r2SCAN run on amorphous InGaZnO₄ with a low mass density of 5.53 g cm⁻³, Ga atom (bonded to 4 O; 3.75 Å from the defect) at an O vacancy (charge +2; the missing O was bonded to 1 Ga and 2 Zn; nearest metals Zn at 2.3 Å, Ga at 2.3 Å, Ga at 3.0 Å, Zn at 3.2 Å and Ga at 3.8 Å) (remark: such values missed their lab check; a learned potential made the glass; includes a lasting rearrangement of the glass) finished: gallium-71 quadrupolar coupling C_Q = -12.7 MHz, quadrupole asymmetry parameter η = 0.77